First-principles data

Task: estimate the rev-vdW-DF2 result for the Al[CH3CH(CH2)CH3]3 adsorbate on the Al-terminated Ni2Al3(10-11) slab (remark: some starts fell apart, so it may be short-lived).
Answer: change in zero-point vibrational energy (ZPVE) upon adsorption -0.02 eV, net atoms-in-molecules (AIM) charge of the adsorbate -0.62 e, ΔWF on adsorption, 1.93 nm² per adsorbate -0.17 eV and largest harmonic frequency of the adsorbed species 3007 cm^-1

Task: estimate the rev-vdW-DF2 result for Al(CH3CH(CH2)CH3)2(EtCp) adsorbed on Al-terminated NiAl(100) (remark: a bond is so stretched that an adsorbate may be little more than its pieces; an adsorbate's ring lies on the surface, and has nearly left its metal; some starts fell apart, so it may be short-lived).
Answer: change in zero-point vibrational energy (ZPVE) upon adsorption -0.14 eV, ΔWF on adsorption, 1.49 nm² per adsorbate -0.21 eV and largest harmonic frequency of the adsorbed species 3006 cm^-1

Task: estimate the rev-vdW-DF2 result for CH3CCH adsorbed on Al-terminated D023-ZrAl3(110).
Answer: change in zero-point vibrational energy (ZPVE) upon adsorption 0.04 eV, net atoms-in-molecules (AIM) charge of the adsorbate -2.05 e, ΔWF on adsorption, 1.47 nm² per adsorbate -0.19 eV and largest harmonic frequency of the adsorbed species 2969 cm^-1

Q: What does rev-vdW-DF2 give for adsorbed F atom on HfN(100) with mixed Hf–N termination?
A: The change in zero-point vibrational energy (ZPVE) upon adsorption is 0.05 eV, the net atoms-in-molecules (AIM) charge of the adsorbate is -0.74 e, the ΔWF on adsorption, 1.03 nm² per adsorbate is 0.43 eV and the largest harmonic frequency of the adsorbed species is 518 cm^-1.

Q: What does rev-vdW-DF2 give for CH3 on the Al/Ru-terminated (110) surface of RuAl?
A: The change in zero-point vibrational energy (ZPVE) upon adsorption is 0.09 eV, the net atoms-in-molecules (AIM) charge of the adsorbate is -0.50 e, the ΔWF on adsorption, 1.01 nm² per adsorbate is -0.27 eV and the largest harmonic frequency of the adsorbed species is 2903 cm^-1.

Task: estimate the rev-vdW-DF2 result for AlHF2 adsorbed on the Pt (111) facet.
Answer: change in zero-point vibrational energy (ZPVE) upon adsorption 0 eV, net atoms-in-molecules (AIM) charge of the adsorbate 0.06 e, ΔWF on adsorption, 1.29 nm² per adsorbate 0.31 eV and largest harmonic frequency of the adsorbed species 1848 cm^-1

Q: What does rev-vdW-DF2 give for IrF3 adsorbed on the Ir (100) facet?
A: The change in zero-point vibrational energy (ZPVE) upon adsorption is 0.03 eV, the net atoms-in-molecules (AIM) charge of the adsorbate is -0.68 e, the ΔWF on adsorption, 1.19 nm² per adsorbate is 0.51 eV and the largest harmonic frequency of the adsorbed species is 612 cm^-1.

Q: What does rev-vdW-DF2 give for Si2Cl6 on the Si/Ti-terminated C54 TiSi2(131) surface (a < b < c setting)?
A: The change in zero-point vibrational energy (ZPVE) upon adsorption is 0.01 eV, the net atoms-in-molecules (AIM) charge of the adsorbate is -0.17 e, the ΔWF on adsorption, 1.11 nm² per adsorbate is -0.54 eV and the largest harmonic frequency of the adsorbed species is 586 cm^-1.

Task: estimate the rev-vdW-DF2 result for SiH2F2 adsorbed on Si/Ti-terminated Ti5Si3(0001) (remark: the program warned about an electronic state).
Answer: change in zero-point vibrational energy (ZPVE) upon adsorption 0 eV, net atoms-in-molecules (AIM) charge of the adsorbate -1.04 e, ΔWF on adsorption, 1.44 nm² per adsorbate 0.46 eV and largest harmonic frequency of the adsorbed species 1449 cm^-1